Simulation summary

α-cristobalite SiO2(101) with 4.9 single silanols per nm², band of the skeletal bend at C bonded to three C and Hf (mixed with the skeletal bend at CH bonded to two C and Hf; 2 modes per cell) at the reacting site after the step O-H* + Hf(MeCp)2Me(OMe) → O-Hf(MeCp)2Me* + MeOH, 1.6 nm² cell by r2SCAN+rVV10 (remark: not checked against measurements; the product may have lower forms) → infrared intensity (per cell, field normal to the surface) 2.2 km/mol